r2SCAN meta-GGA gives LaYO3 in P-3m1 (at 7.5 GPa) a volume of 14.2 Å³ per atom.
r2SCAN meta-GGA gives CaCu2 in Imma, orthorhombic a resistivity at 300 K of 9.0 μΩ cm.
HSE06 hybrid DFT predicts that ordered Sn0.5Ge0.5As in I-42d, tetragonal has a volume of 25.2 Å³ per atom.
PBEsol+U gives KLaGe2O6 in Imm2, orthorhombic a calculated smallest direct gap of 0.785 eV.
DFT (PBEsol) predicts that Ca6Ge2O in Fm-3m, cubic has a lowest optical phonon at the zone centre (negative if imaginary) of -71.37 cm⁻¹.
PET-OMat-S (machine-learned potential) predicts that Al4SbAs3 in Pm-3m has an elastic Debye temperature of 300.9 K.
r2SCAN meta-GGA predicts that Tl3VSe3S in R3m, rhombohedral (remark: doubtful) has a mean electron mass of 1.42 electron masses.
DFT (PBEsol) gives RbK2YI6 in R-3, rhombohedral a mean electronic relative permittivity of 3.183, a long-wavelength refractive index (mean over directions) of 1.784 and a birefringence (extraordinary less ordinary index) of 0.049.